Simulation summary

MgInAlSe4 [I-4] | r2SCAN+rVV10 | elastic constant (C16) 0.5 GPa
SrPtAl2 [#63] | r2SCAN | elastic constant (C11) 158 GPa | elastic constant (C12) 28.5 GPa | elastic constant (C13) 56.6 GPa | elastic constant (C22) 85.3 GPa | elastic constant (C23) 36.0 GPa | elastic constant (C33) 126 GPa